HSE06 hybrid DFT run on FeCo7 [P-6m2], (11-20) surface, 3.7 Å film (remark: doubtful) finished: vacuum work function = 3.98 eV